Calculated properties

The point defect Mn_Ti (next to 3 S and 3 Se) in Ti3SeS2 (P-6m2, No. 187) (sublattice concentration 1/12) was studied in PBE, where its substitution energy E_sub equals 2.12 eV.
RbO3Cl (R3m, No. 160) was studied in PBE0@PBE, where its theoretical widest gap in the density of states around EF equals 7.755 eV and its theoretical energy gap between occupied and unoccupied states equals 7.755 eV.